DFT results

crystal; symmetry; case; theory; remark; result
beta-NaFeO2-type zinc germanium nitride; -; substitutional Au impurity at the Zn site, site fraction 1/8; BLYP; -; "total spin moment m_s of the cell 0.995 Bohr magnetons; highest spin moment of any atom 0.335 Bohr magnetons"
InAlS2; C2/m, no. 12; substitutional Cl impurity at the S site (2-fold site), site fraction 1/16; LDA; -; electronic density of states near the Fermi level (within about 0.4 eV) 0.058 states/eV per atom
Mn3Pt(311) slab; Pm-3m, no. 221; thickness t = 4.3 Å; HSEsol; doubtful: the result may owe much to the strain of another method's geometry; magnetization M 3.24 μB per atom
TaSnS4; P2_1/m, no. 11; -; MGGAC; -; electronic density of states near the Fermi level (within about 0.4 eV) 0.257 states/eV per atom